Simulation summary

Q: What does PBE0-D3(BJ) give for the gas-phase reaction GaEt2 → GaEt + Et?
A: The Ga-C bond length to the leaving ligand in the reactant is 2.000 angstrom, the sum of Wiberg-Mayer bond orders to the leaving ligand is 0.90, the relaxed force constant of the breaking bond is 181 N/m, the Bader charge of the leaving ligand in the reactant is -0.39 e and the non-ZPE-corrected dissociation energy to fragments in their unrelaxed geometries is 173 kJ mol⁻¹.

Q: What does PBE0-D3(BJ) give for the gas-phase reaction Ga(CH2tBu)Cl2 → GaCl2 + CH2tBu?
A: The Ga-C bond length to the leaving ligand in the reactant is 1.945 angstrom, the sum of Wiberg-Mayer bond orders to the leaving ligand is 0.89, the relaxed force constant of the breaking bond is 233 N/m, the Bader charge of the leaving ligand in the reactant is -0.26 e and the non-ZPE-corrected dissociation energy to fragments in their unrelaxed geometries is 340 kJ mol⁻¹.

Task: estimate the PBE0-D3(BJ) result for the gas-phase reaction GaMe2(OMe) → GaMe(OMe) + Me.
Answer: Ga-C bond length to the leaving ligand in the reactant 1.953 angstrom, sum of Wiberg-Mayer bond orders to the leaving ligand 0.87, relaxed force constant of the breaking bond 234 N/m, Bader charge of the leaving ligand in the reactant -0.40 e and non-ZPE-corrected dissociation energy to fragments in their unrelaxed geometries 354 kJ mol⁻¹